First-principles data

1. tetragonal MgTiAu₄(110) [P4/mmm], 4.8 Å slab: HSE06 calculated bandgap energy 0.00 eV